Computed values

r²SCAN predicts that Ni13Rh2 (No. 2) has a plasma frequency of 5.42 eV, a Fermi-surface rms average of v_F of 3.57 ×10⁵ m/s, a ρ_0 × λ of 7.73 ×10⁻¹⁶ Ω m², an ω_p,min of 5.25 eV, a maximum Drude plasma frequency of 5.63 eV and a ρ_0λ along the best axis of 6.90 ×10⁻¹⁶ Ω m².
r²SCAN gives CaPtAl4 (No. 63) a plasma frequency of 5.22 eV, a Fermi-surface rms average of v_F of 8.24 ×10⁵ m/s, a ρ_0 × λ of 15.7 ×10⁻¹⁶ Ω m², an ω_p,min of 3.54 eV, a maximum Drude plasma frequency of 6.20 eV and a ρ_0λ along the best axis of 11.4 ×10⁻¹⁶ Ω m².
r2SCAN+rVV10 predicts that Td-NbIrTe4 (Pmn21) has a plasma frequency of 1.07 eV, a Fermi-surface rms average of v_F of 2.74 ×10⁵ m/s, a ρ_0 × λ of 129 ×10⁻¹⁶ Ω m², an ω_p,min of 0.60 eV, a maximum Drude plasma frequency of 1.54 eV and a ρ_0λ along the best axis of 63.9 ×10⁻¹⁶ Ω m².
r²SCAN predicts that Sc6MgRh5 (No. 71) has a plasma frequency of 3.33 eV, a Fermi-surface rms average of v_F of 4.06 ×10⁵ m/s, a ρ_0 × λ of 19.4 ×10⁻¹⁶ Ω m², an ω_p,min of 3.22 eV, a maximum Drude plasma frequency of 3.50 eV and a ρ_0λ along the best axis of 18.9 ×10⁻¹⁶ Ω m².
r²SCAN gives Sc3Ti3In2 (Pm) a plasma frequency of 1.90 eV, a Fermi-surface rms average of v_F of 2.49 ×10⁵ m/s, a ρ_0 × λ of 36.8 ×10⁻¹⁶ Ω m², an ω_p,min of 1.68 eV, a maximum Drude plasma frequency of 2.06 eV and a ρ_0λ along the best axis of 30.2 ×10⁻¹⁶ Ω m².
r²SCAN predicts that Y3Ga8 (C2/m) has a plasma frequency of 3.49 eV, a Fermi-surface rms average of v_F of 6.33 ×10⁵ m/s, a ρ_0 × λ of 27.3 ×10⁻¹⁶ Ω m², an ω_p,min of 2.96 eV, a maximum Drude plasma frequency of 3.81 eV and a ρ_0λ along the best axis of 23.7 ×10⁻¹⁶ Ω m².
r²SCAN predicts that Ca3Ni8Pd (No. 166) has a plasma frequency of 3.16 eV, a Fermi-surface rms average of v_F of 3.06 ×10⁵ m/s, a ρ_0 × λ of 16.9 ×10⁻¹⁶ Ω m², an ω_p,min of 2.58 eV, a maximum Drude plasma frequency of 3.41 eV and a ρ_0λ along the best axis of 14.3 ×10⁻¹⁶ Ω m².
r²SCAN predicts that ordered ScTa0.5Nb0.5C2 (No. 10) has a plasma frequency of 3.33 eV, a Fermi-surface rms average of v_F of 6.25 ×10⁵ m/s, a ρ_0 × λ of 28.7 ×10⁻¹⁶ Ω m², an ω_p,min of 3.20 eV, a maximum Drude plasma frequency of 3.46 eV and a ρ_0λ along the best axis of 25.4 ×10⁻¹⁶ Ω m².